Relaxed structures from a DFT study of these cases:
- solid Ti(C9H27Si4)(NMe2)3 (C9H27Si4 has SMILES C[Si](C)(C)[Si-]([Si](C)(C)C)[Si](C)(C)C); molecular crystal, hypothetical packing copied from the Hf analogue
- gaseous Ti(C9H27Si4)(NMe2)3 (C9H27Si4 has SMILES C[Si](C)(C)[Si-]([Si](C)(C)C)[Si](C)(C)C); hypothetical packing copied from the Hf analogue

They can include metastable forms, forms that only their symmetry keeps from distorting, and reference structures, such as a clean host or a free molecule. Many lattices were held, and may come from another functional.

The crystal (TiSi4C15H45N3), relaxed in rev-vdW-DF2 with the lattice free:
{"group": "R3c", "cell": {"a": 15.234, "c": 19.2}, "sites": [["C", "18b", 0.0025, 0.1884, 0.6806], ["C", "18b", 0.0079, 0.2345, 0.8855], ["C", "18b", 0.0484, 0.2012, 0.2332], ["C", "18b", 0.1383, 0.4226, 0.0905], ["C", "18b", 0.1534, 0.0174, 0.027], ["H", "18b", 0.0093, 0.2525, 0.7123], ["H", "18b", 0.0207, 0.2356, 0.4552], ["H", "18b", 0.0322, 0.2322, 0.1859], ["H", "18b", 0.0415, 0.2204, 0.6304], ["H", "18b", 0.0487, 0.3653, 0.5761], ["H", "18b", 0.0602, 0.4849, 0.5553], ["H", "18b", 0.0656, 0.1816, 0.0331], ["H", "18b", 0.0674, 0.5024, 0.9329], ["H", "18b", 0.1076, 0.4279, 0.4966], ["H", "18b", 0.1109, 0.0442, 0.0585], ["H", "18b", 0.1125, 0.4165, 0.0362], ["H", "18b", 0.1144, 0.3453, 0.1089], ["H", "18b", 0.153, 0.4362, 0.7156], ["H", "18b", 0.1743, 0.4844, 0.9294], ["H", "18b", 0.1965, 0.4516, 0.3359], ["N", "18b", 0.0463, 0.1356, 0.7161], ["Si", "6a", 0, 0, 0.3816], ["Si", "18b", 0.1599, 0.0525, 0.9315], ["Ti", "6a", 0, 0, 0.2442]]}

A free molecule (15 C, 45 H, 3 N, 4 Si and 1 Ti atoms), relaxed in rev-vdW-DF2:
68
pbc="F F F"
H 3.331 -3.84 1.105
H 3.465 -2.305 2.007
H 2.028 -3.354 2.225
H 0.019 -4.329 -2.885
H 0.472 -2.784 -3.656
H 1.524 -3.501 -2.395
H -1.76 -4.464 2.008
H -2.904 -3.111 1.798
H -2.196 -3.919 0.365
H 3.253 1.596 2.851
H 3.354 1.172 1.122
H 2.674 0.006 2.281
H 0.267 4.173 1.284
H 1.857 3.856 0.55
H 1.729 4.136 2.303
H 0.612 2.192 4.192
H -0.055 0.612 3.714
H -0.942 2.102 3.329
H 0.637 1.135 -4.423
H -0.83 0.56 -3.589
H 0.692 -0.347 -3.429
H 0.269 4.124 -1.433
H -1.067 3.434 -2.383
H 0.458 3.877 -3.188
H 2.95 2.357 -2.913
H 3.125 0.911 -1.891
H 2.962 2.513 -1.14
H -4.312 0.619 1.512
H -2.795 0.421 2.427
H -3.228 -0.757 1.167
H -2.066 3.855 -0.071
H -2.132 3.373 1.641
H -3.628 3.433 0.678
H -4.32 1.47 -1.387
H -3.276 0.106 -1.853
H -2.823 1.764 -2.304
H 3.68 -1.044 -0.193
H 2.404 -1.276 -1.413
H 3.56 -2.601 -1.075
H -1.743 -1.776 -2.912
H -2.147 -1.845 -1.179
H -2.181 -3.343 -2.159
H -1.379 -1.62 3.186
H 0.32 -1.465 2.675
H -0.253 -3 3.395
N 2.067 -2.292 0.41
N -0.241 -2.62 -1.665
N -0.875 -2.645 1.391
C 2.75 -2.976 1.487
C 0.479 -3.338 -2.695
C -1.984 -3.574 1.386
C 2.733 1.077 2.028
C 1.232 3.666 1.437
C 0.064 1.659 3.396
C 0.263 0.666 -3.497
C 0.028 3.447 -2.267
C 2.616 1.883 -1.974
C -3.255 0.312 1.432
C -2.555 3.175 0.644
C -3.27 1.15 -1.506
Si 1.006 1.81 1.756
Si 0.726 1.708 -1.982
Si -2.347 1.359 0.138
Si -0.087 0.688 -0.012
C 2.97 -1.784 -0.611
C -1.639 -2.389 -1.996
C -0.534 -2.165 2.722
Ti 0.243 -1.931 0.035
